| compound | symmetry | case | theory | remark | result |
|---|---|---|---|---|---|
| ordered Ba0.5Sr0.5TiO3 | Cm | under biaxial strain of -1% in the (001) plane | MACE-MPA-0+D3(BJ) (machine-learned potential) | - | atomic volume 12.5 A^3/atom |
| CoPtSi | F-43m | - | DFT (PBEsol) | - | ΔH_f -0.57 eV per atom |
| MgBa2F6 | P-3m1 | - | DFT (PBE) | - | ΔH_f -3.61 eV per atom |
| PdIrFe2 | P4/mmm | under biaxial strain of +1.6% in the (001) plane | r2SCAN meta-GGA | doubtful: the average over energy may be far from the value at the Fermi level itself, and can even change the other way | density of states N(E) averaged over approximately E_F ± 0.4 eV 0.564 states/eV per atom |
| PdCaO2 | P4/mmm | - | DFT (PBEsol) | - | ΔH_f -1.67 eV per atom |
| Ba2NbTiO6 | P4/mmm | - | revPBE | - | atomic volume 13.8 A^3/atom |
| Li5Sb | R32 | - | LAK | - | density of states N(E) averaged over approximately E_F ± 0.2 eV 0.350 states/eV per atom |
| PbSrTiZrO6 | F-43m | - | SevenNet-l3i5 (machine-learned potential) | - | ΔH_f -2.75 eV per atom |